Calculated properties

## clean Ru(0001) vs. amorphous SiO2 with 4.1 OH/nm², initial uptake of tetrakis(ethylmethylamido)hafnium after the inhibitor butanal (100 Pa; a full layer wherever it stays), precursor partial pressure 10 Pa
transition-state theory on r²SCAN+rVV10 (no better than guessing on published processes) results
remark: this method missed its lab check on sticking probabilities; first steps on ideal surfaces, not a film's selectivity; one patch of a glass that a learned potential made; the slab has a lower form; this approach missed its lab check on selectivity; uptake on Ru(0001) may be too high; uptake on SiO2 may be too high
log10 of the relative uptake rate on Ru(0001) versus SiO2 at 150 °C: -14.5
log10 of the relative uptake rate on Ru(0001) versus SiO2 at 250 °C: -13.8
log10 of the relative uptake rate on Ru(0001) versus SiO2 at 350 °C: -13.3